Calculated properties

With PBE, we obtain for orthorhombic BaSrF2Cl2 in Imma, no. 74 (+1.5% uniaxial strain along [001], other dimensions held) a calculated minimum direct energy gap of 5.692 eV.
With SevenNet-0 (machine-learned potential), we obtain for Zr5Ge3 in P63/mcm a volume per atom of 20.2 Å³/atom.
With PBE, we obtain for orthorhombic Cu-Co-Pt-Ni compound CuCoPtNi in Pmmm, no. 47 (-1.5% biaxial strain in the (100) plane) a calculated bandgap energy of 0.00 eV.
With PET-OMat-S (machine-learned potential), we obtain for tetragonal zirconium palladium silicide ZrPdSi2 in P4/mmm, no. 123 a formation energy of -0.57 eV atom⁻¹.